Computed values

[r2SCAN+rVV10] Ba1 Ni1 Si1 (space group P4/nmm): magnitude of the Ni quadrupole coupling constant = 1.98 MHz, highest Ni NQR frequency = 0.991 MHz, EFG tensor eigenvalue Vzz for Si = 1.44 ×10²¹ V/m², Si-site field-gradient asymmetry parameter = 0.00
[DFT-r2SCAN] Al1 In2 Zr1 (space group P4/mmm): magnitude of the In quadrupole coupling constant = 177 MHz, highest In NQR frequency = 29.5 MHz, EFG tensor eigenvalue Vzz for Al = 2.82 ×10²¹ V/m², Al-site field-gradient asymmetry parameter = 0.00, magnitude of the Al quadrupole coupling constant = 10.0 MHz, highest Al NQR frequency = 3.00 MHz
[DFT-r2SCAN] Ba1 Ni2 Sn1 (space group R-3m): magnitude of the Ni quadrupole coupling constant = 14.5 MHz, highest Ni NQR frequency = 7.24 MHz, EFG tensor eigenvalue Vzz for Sn = 19.0 ×10²¹ V/m², Sn-site field-gradient asymmetry parameter = 0.00
[DFT-r2SCAN] Ag1 Cu2 In3 La3 (space group P-62m): magnitude of the Cu quadrupole coupling constant = 30.3 MHz, highest Cu NQR frequency = 15.2 MHz, EFG tensor eigenvalue Vzz for Ag = -2.94 ×10²¹ V/m², Ag-site field-gradient asymmetry parameter = 0.00, EFG tensor eigenvalue Vzz for In = 7.00 ×10²¹ V/m², In-site field-gradient asymmetry parameter = 0.15
[DFT-r2SCAN] CuAl2Se4 (space group P-42m): magnitude of the Al quadrupole coupling constant = 0.916 MHz, highest Al NQR frequency = 0.262 MHz, EFG tensor eigenvalue Vzz for Se = -8.62 ×10²¹ V/m², Se-site field-gradient asymmetry parameter = 0.26
[r2SCAN+rVV10] Al1 Cs1 S4 Th1 (space group P21/m): magnitude of the Al quadrupole coupling constant = 4.73 MHz, highest Al NQR frequency = 1.36 MHz, EFG tensor eigenvalue Vzz for Th = 33.1 ×10²¹ V/m², Th-site field-gradient asymmetry parameter = 0.74, magnitude of the Th quadrupole coupling constant = 2490 MHz, highest Th NQR frequency = 687 MHz
[DFT-r2SCAN] B2 Ir2 Sr1 (space group Fddd): magnitude of the B quadrupole coupling constant = 1.20 MHz, highest B NQR frequency = 0.687 MHz
[DFT-r2SCAN] Be1 K1 P1 (space group Pnma): magnitude of the Be quadrupole coupling constant = 1.15 MHz, highest Be NQR frequency = 0.577 MHz, EFG tensor eigenvalue Vzz for P = 2.17 ×10²¹ V/m², P-site field-gradient asymmetry parameter = 0.18
[r2SCAN+rVV10] C15H12BrClN2O3 (space group Cc): magnitude of the Cl quadrupole coupling constant = 70.8 MHz, highest Cl NQR frequency = 35.4 MHz
[r2SCAN+U] Co1 O7 P2 Zn1 (space group P-1): magnitude of the Co quadrupole coupling constant = 99.3 MHz, highest Co NQR frequency = 21.2 MHz
[r2SCAN+rVV10] C7H3NO4Zn (space group Pna21): magnitude of the N quadrupole coupling constant = 3.18 MHz, highest N NQR frequency = 2.47 MHz
[DFT-r2SCAN] Co1 Sc1 Zn11 (space group C2/m): magnitude of the Co quadrupole coupling constant = 21.9 MHz, highest Co NQR frequency = 4.47 MHz
[DFT-r2SCAN] Bi2 In1 S4 (space group Pbam): magnitude of the In quadrupole coupling constant = 26.5 MHz, highest In NQR frequency = 4.42 MHz
[DFT-r2SCAN] Cu4 In2 Ti1 V1 (space group P4/mmm): magnitude of the V quadrupole coupling constant = 1.40 MHz, highest V NQR frequency = 0.270 MHz, EFG tensor eigenvalue Vzz for Cu = 1.23 ×10²¹ V/m², Cu-site field-gradient asymmetry parameter = 0.50, magnitude of the Cu quadrupole coupling constant = 6.54 MHz, highest Cu NQR frequency = 3.40 MHz
[DFT-r2SCAN] TaCuGe2 (space group P4/nmm): magnitude of the Cu quadrupole coupling constant = 11.6 MHz, highest Cu NQR frequency = 5.82 MHz
[DFT-r2SCAN] O1 S2 Sr3 (space group P-3m1): magnitude of the S quadrupole coupling constant = 2.63 MHz, highest S NQR frequency = 1.32 MHz
[DFT-r2SCAN] Sr2Pt3CuSb4 (space group P-4m2): magnitude of the Cu quadrupole coupling constant = 4.96 MHz, highest Cu NQR frequency = 2.48 MHz
[DFT-r2SCAN] Al3 Ce2 Re1 (space group P63/mmc): magnitude of the Al quadrupole coupling constant = 8.32 MHz, highest Al NQR frequency = 2.49 MHz
[DFT-r2SCAN] Al1 Mg3 Sr2 Zn4 (space group P-4m2): magnitude of the Al quadrupole coupling constant = 1.74 MHz, highest Al NQR frequency = 0.523 MHz
[DFT-r2SCAN] Bi1 F6 Hg1 K1 (space group P-31c): magnitude of the Bi quadrupole coupling constant = 145 MHz, highest Bi NQR frequency = 24.2 MHz, EFG tensor eigenvalue Vzz for F = 6.26 ×10²¹ V/m², F-site field-gradient asymmetry parameter = 0.83
[DFT-r2SCAN] CsKSnO3 (space group C2/c): magnitude of the K quadrupole coupling constant = 3.29 MHz, highest K NQR frequency = 1.75 MHz, EFG tensor eigenvalue Vzz for Sn = -9.84 ×10²¹ V/m², Sn-site field-gradient asymmetry parameter = 0.96
[DFT-r2SCAN] HfNF (space group R-3m): magnitude of the N quadrupole coupling constant = 0.210 MHz, highest N NQR frequency = 0.157 MHz, EFG tensor eigenvalue Vzz for F = 2.68 ×10²¹ V/m², F-site field-gradient asymmetry parameter = 0.00
[r2SCAN+rVV10] Ca1 Ni1 (space group R-3m): magnitude of the Ni quadrupole coupling constant = 16.5 MHz, highest Ni NQR frequency = 8.24 MHz
[DFT-r2SCAN] Ca1 Pd2 Sb1 (space group Pnma): magnitude of the Pd quadrupole coupling constant = 91.8 MHz, highest Pd NQR frequency = 24.4 MHz, EFG tensor eigenvalue Vzz for Sb = 14.5 ×10²¹ V/m², Sb-site field-gradient asymmetry parameter = 0.29, magnitude of the Sb quadrupole coupling constant = 190 MHz, highest Sb NQR frequency = 56.0 MHz